Calculated properties

Compound  Case  Functional  Remark  Result
the reaction CH3CH2CH2CH2* → CH3CH2CH2CH* + H* on Al/Ir-terminated IrAl(110)  -  harmonic transition-state theory on rev-vdW-DF2  this method missed its lab check on barriers  log10(k$_f$/s⁻¹) at 200 °C 8.1; log10(k$_f$/s⁻¹) at 300 °C 9.1; log10(k$_f$/s⁻¹) at 400 °C 9.7; common logarithm of the rate constant of the back reaction in s⁻¹ per site, at 300 °C and unit coverages 7.7
Al(CH$_3$CH(CH$_2$)CH$_3$)3Cl* → Al(CH$_3$CH(CH$_2$)CH$_3$)3* + Cl* on the Al-terminated θ-CuAl$_2$(001) surface  -  harmonic transition-state theory on RPBE//rev-vdW-DF2  no saddle was found on the path  log10(k$_f$/s⁻¹) at 200 °C 8.4; log10(k$_f$/s⁻¹) at 300 °C 9.5; log10(k$_f$/s⁻¹) at 400 °C 10.3; common logarithm of the rate constant of the back reaction in s⁻¹ per site, at 300 °C and unit coverages 10.0
the reaction SiBr3* → SiBr2* + Br* on Si-terminated C54-TiSi2(111)  -  harmonic transition-state theory on RPBE//rev-vdW-DF2  -  log10(k$_f$/s⁻¹) at 200 °C 12.0; log10(k$_f$/s⁻¹) at 300 °C 12.1; log10(k$_f$/s⁻¹) at 400 °C 12.2; common logarithm of the rate constant of the back reaction in s⁻¹ per site, at 300 °C and unit coverages 11.0
reaction Ti(CH3CH(CH3)O)4(NH)* → Ti(CH3CH(CH3)O)4* + NH* on N/Ti-terminated TiN(100)  -  harmonic transition-state theory on rev-vdW-DF2  this method missed its lab check on barriers; the barrier may be too low, as DFT didn't follow the whole path  log10(k$_f$/s⁻¹) at 200 °C -5.4; log10(k$_f$/s⁻¹) at 300 °C -2.3; log10(k$_f$/s⁻¹) at 400 °C -0.1; common logarithm of the rate constant of the back reaction in s⁻¹ per site, at 300 °C and unit coverages 3.5
cleavage of chlorine from surface-bound SiCl$_2$F, with SiClF and Cl both staying adsorbed, on CoSi$_2$(111) terminated by silicon  -  harmonic transition-state theory on rev-vdW-DF2  this method missed its lab check on barriers  log10(k$_f$/s⁻¹) at 200 °C 9.0; log10(k$_f$/s⁻¹) at 300 °C 9.6; log10(k$_f$/s⁻¹) at 400 °C 10.1; common logarithm of the rate constant of the back reaction in s⁻¹ per site, at 300 °C and unit coverages 11.0
CCHCH$_2$CCCHCHC* dissociation into CCHCH$_2$CC* and CHCHC* on Ru(0001)  -  harmonic transition-state theory on optB88-vdW//rev-vdW-DF2  the same calculation in rev-vdW-DF2 missed its lab check on barriers  log10(k$_f$/s⁻¹) at 200 °C 1.0; log10(k$_f$/s⁻¹) at 300 °C 3.2; log10(k$_f$/s⁻¹) at 400 °C 4.7; common logarithm of the rate constant of the back reaction in s⁻¹ per site, at 300 °C and unit coverages 3.8
H loss from cyclo[CH(SiH$_2$)CHCHCHCH]* to the surface, giving cyclo[CH(SiH)CHCHCHCH]* + H*, on Ni/Si-terminated NiSi(111)  -  harmonic transition-state theory on r2SCAN+rVV10//rev-vdW-DF2  the same calculation in rev-vdW-DF2 missed its lab check on barriers; the surface itself rearranges; a lower path, on which other bonds change too, may exist  log10(k$_f$/s⁻¹) at 200 °C 10.2; log10(k$_f$/s⁻¹) at 300 °C 10.7; log10(k$_f$/s⁻¹) at 400 °C 11.0; common logarithm of the rate constant of the back reaction in s⁻¹ per site, at 300 °C and unit coverages 7.4
decomposition of adsorbed CH2CNC to adsorbed CH2C and adsorbed CN on Co/Si-terminated CoSi(100)  -  harmonic transition-state theory on r2SCAN+rVV10//rev-vdW-DF2  the same calculation in rev-vdW-DF2 missed its lab check on barriers; the slab's lower magnetic state isn't used  log10(k$_f$/s⁻¹) at 200 °C 2.3; log10(k$_f$/s⁻¹) at 300 °C 4.3; log10(k$_f$/s⁻¹) at 400 °C 5.7; common logarithm of the rate constant of the back reaction in s⁻¹ per site, at 300 °C and unit coverages 6.6
the reaction SiH3Cl* → SiH3* + Cl* on Si-terminated ZrSi2(021) (axes c < a < b)  -  harmonic transition-state theory on r2SCAN+rVV10//rev-vdW-DF2  the same calculation in rev-vdW-DF2 missed its lab check on barriers; DFT didn't follow the whole path  log10(k$_f$/s⁻¹) at 200 °C 10.6; log10(k$_f$/s⁻¹) at 300 °C 10.8; log10(k$_f$/s⁻¹) at 400 °C 11.0; common logarithm of the rate constant of the back reaction in s⁻¹ per site, at 300 °C and unit coverages -3.6; log10 of the fraction of gas-phase collisions with the surface that lead to reaction at 300 °C -1.0
the reaction cyclo[C(CH2CH3)CH2CH2CH2CH2]* → cyclo[C(CH2CH3)CH2CH2CH2CH]* + H* on Al/Ni-terminated NiAl(110)  -  harmonic transition-state theory on RPBE//rev-vdW-DF2  -  log10(k$_f$/s⁻¹) at 200 °C 13.0; log10(k$_f$/s⁻¹) at 300 °C 13.1; log10(k$_f$/s⁻¹) at 400 °C 13.1; common logarithm of the rate constant of the back reaction in s⁻¹ per site, at 300 °C and unit coverages 6.8
reaction AlH2(iPr-amd)* → AlH(iPr-amd)* + H* on Cu(111)  iPr-amd: N,N'-diisopropylacetamidinate  harmonic transition-state theory on r2SCAN+rVV10//rev-vdW-DF2  the same calculation in rev-vdW-DF2 missed its lab check on barriers  log10(k$_f$/s⁻¹) at 200 °C 13.0; log10(k$_f$/s⁻¹) at 300 °C 13.1; log10(k$_f$/s⁻¹) at 400 °C 13.1; common logarithm of the rate constant of the back reaction in s⁻¹ per site, at 300 °C and unit coverages 9.9; log10 of the fraction of gas-phase collisions with the surface that lead to reaction at 300 °C 0.0
cyclo[CH(O)CHCHCHCH]_ads → Cp_ads + O_ads on the (211) facet of Rh  -  harmonic transition-state theory on optB88-vdW//rev-vdW-DF2  the same calculation in rev-vdW-DF2 missed its lab check on barriers  log10(k$_f$/s⁻¹) at 200 °C 7.3; log10(k$_f$/s⁻¹) at 300 °C 8.3; log10(k$_f$/s⁻¹) at 400 °C 9.0; common logarithm of the rate constant of the back reaction in s⁻¹ per site, at 300 °C and unit coverages -0.4
reaction cyclo[C(CH3)CH2CH2CHCH]* → MeCpH* + H* on Ir(211)  MeCpH: 1-methylcyclopentadiene  harmonic transition-state theory on rev-vdW-DF2  this method missed its lab check on barriers  log10(k$_f$/s⁻¹) at 200 °C 12.4; log10(k$_f$/s⁻¹) at 300 °C 12.4; log10(k$_f$/s⁻¹) at 400 °C 12.4; common logarithm of the rate constant of the back reaction in s⁻¹ per site, at 300 °C and unit coverages 4.7
bond-breaking step that turns adsorbed Al(CH$_3$)$_2$Cl into adsorbed Al(CH$_3$)$_2$ plus chlorine adatom on Al/Sc-terminated Al$_3$Sc(111)  -  harmonic transition-state theory on rev-vdW-DF2  this method missed its lab check on barriers; no saddle, as the path falls straight to the products  log10(k$_f$/s⁻¹) at 200 °C 11.2; log10(k$_f$/s⁻¹) at 300 °C 11.4; log10(k$_f$/s⁻¹) at 400 °C 11.5; common logarithm of the rate constant of the back reaction in s⁻¹ per site, at 300 °C and unit coverages 10.0; log10 of the fraction of gas-phase collisions with the surface that lead to reaction at 300 °C 0.0
Langmuir–Hinshelwood step TiBr* + H* → Ti* + HBr* on Al-terminated Al$_3$Ti(110)  -  harmonic transition-state theory on optB88-vdW//rev-vdW-DF2  the same calculation in rev-vdW-DF2 missed its lab check on barriers; the program warned about an electronic state; a lower minimum lies just before the saddle; the saddle is mainly another motion than the bond's breaking  log10 k$_{fwd}$ (s⁻¹ per site, unit coverages) at 200 °C -12.4; log10 k$_{fwd}$ (s⁻¹ per site, unit coverages) at 300 °C -7.8; log10 k$_{fwd}$ (s⁻¹ per site, unit coverages) at 400 °C -4.5
SiH$_2$Cl$_2$* ⟶ SiHCl$_2$* + H* at the Si-terminated (011) facet of PtSi (lattice constants b < a < c)  -  harmonic transition-state theory on r2SCAN+rVV10//rev-vdW-DF2  the same calculation in rev-vdW-DF2 missed its lab check on barriers  log10(k$_f$/s⁻¹) at 200 °C 9.5; log10(k$_f$/s⁻¹) at 300 °C 9.9; log10(k$_f$/s⁻¹) at 400 °C 10.2; common logarithm of the rate constant of the back reaction in s⁻¹ per site, at 300 °C and unit coverages -3.3; log10 of the fraction of gas-phase collisions with the surface that lead to reaction at 300 °C -2.6
reaction Ru(acac)2* → Ru(CH3C(O)CC(CH3)O)(acac)* + H* on Al-terminated RuAl(100)  acac: acetylacetonate  harmonic transition-state theory on RPBE//rev-vdW-DF2  the barrier may be too low, as DFT didn't follow the whole path  log10(k$_f$/s⁻¹) at 200 °C -5.5; log10(k$_f$/s⁻¹) at 300 °C -2.2; log10(k$_f$/s⁻¹) at 400 °C 0.2; common logarithm of the rate constant of the back reaction in s⁻¹ per site, at 300 °C and unit coverages -4.7
TaN(10$\bar{1}$1) surface reaction CHNH$_2$* → CNH$_2$* + H* (ε phase, N-terminated slab)  -  harmonic transition-state theory on rev-vdW-DF2  this method missed its lab check on barriers  log10(k$_f$/s⁻¹) at 200 °C 4.2; log10(k$_f$/s⁻¹) at 300 °C 5.7; log10(k$_f$/s⁻¹) at 400 °C 6.8; common logarithm of the rate constant of the back reaction in s⁻¹ per site, at 300 °C and unit coverages 2.2
fragmentation of surface-bound Mo(N(CH$_3$)$_2$) into adsorbed atomic molybdenum and adsorbed N(CH$_3$)$_2$ on the silicon-terminated Mo$_5$Si$_3$(110) facet  -  harmonic transition-state theory on RPBE//rev-vdW-DF2  -  log10(k$_f$/s⁻¹) at 200 °C -4.0; log10(k$_f$/s⁻¹) at 300 °C -1.2; log10(k$_f$/s⁻¹) at 400 °C 0.8; common logarithm of the rate constant of the back reaction in s⁻¹ per site, at 300 °C and unit coverages 7.5
H-transfer step from adsorbed SiH$_3$OH to the W(110) surface, SiH$_3$OH* → SiH$_2$OH* + H*  -  harmonic transition-state theory on rev-vdW-DF2  this method missed its lab check on barriers; it probably has a faster way to split  log10(k$_f$/s⁻¹) at 200 °C 12.9; log10(k$_f$/s⁻¹) at 300 °C 13.0; log10(k$_f$/s⁻¹) at 400 °C 13.0; common logarithm of the rate constant of the back reaction in s⁻¹ per site, at 300 °C and unit coverages 9.6; log10 of the fraction of gas-phase collisions with the surface that lead to reaction at 300 °C 0.0
reaction AlH(Me-amd)* → Al(Me-amd)* + H* on Co(0001)  Me-amd: N,N'-dimethylacetamidinate  harmonic transition-state theory on RPBE//rev-vdW-DF2  -  log10(k$_f$/s⁻¹) at 200 °C 0.1; log10(k$_f$/s⁻¹) at 300 °C 2.1; log10(k$_f$/s⁻¹) at 400 °C 3.5; common logarithm of the rate constant of the back reaction in s⁻¹ per site, at 300 °C and unit coverages 1.0
transfer of one hydrogen atom from HCOOH* to the surface, leaving HCOO*, on Mo(110) initially covered with 2.3 Cp rings/nm²  1.75 nm² cell  harmonic transition-state theory on optB88-vdW//rev-vdW-DF2  the same calculation in rev-vdW-DF2 missed its lab check on clean surfaces' barriers  log10(k$_f$/s⁻¹) at 200 °C 8.4; log10(k$_f$/s⁻¹) at 300 °C 9.2; log10(k$_f$/s⁻¹) at 400 °C 9.7; common logarithm of the rate constant of the back reaction in s⁻¹ per site, at 300 °C and unit coverages -2.6
elementary step Mo(NH$_2$)Br* → Mo(HBr)(NH)* on β-Mo$_2$N(001) with Mo/N termination  -  harmonic transition-state theory on rev-vdW-DF2  this method missed its lab check on barriers; the program warned about an electronic state; only an estimate, as no saddle converged  log10(k$_f$/s⁻¹) at 200 °C -13.3; log10(k$_f$/s⁻¹) at 300 °C -8.4; log10(k$_f$/s⁻¹) at 400 °C -4.9
the reaction Co(CH3N(CH3)CH2CHN(CH3)CH3)* → Co* + CH3N(CH3)CH2CHN(CH3)CH3* on Al/Co-terminated CoAl(110)  -  harmonic transition-state theory on RPBE//rev-vdW-DF2  -  log10(k$_f$/s⁻¹) at 200 °C -5.1; log10(k$_f$/s⁻¹) at 300 °C -2.1; log10(k$_f$/s⁻¹) at 400 °C -0.1